a-InGaZnO$_{4}$ at a low density of 5.24 g/cm³, O atom (neighbours Ga at 1.78 Å (which has 4 O), Ga at 1.89 Å (4 O), Zn at 1.93 Å (4 O); 3.51 Å from the defect) at an O vacancy holding one H (charge -1; as H on metal; the missing O was bonded to 2 In and 1 Zn; nearest metals In at 1.6 Å, In at 1.8 Å, Zn at 2.2 Å, Zn at 2.6 Å and In at 3.4 Å) | HSE06 on r²SCAN geometries (remark: such values missed their lab check; a learned potential made the glass; metals trap two of the electrons, and in HSE06 such forms are almost never as stable as charge +1) | oxygen-17 quadrupolar coupling C_Q: 5.34 MHz | asymmetry parameter η of the electric field gradient tensor: 0.48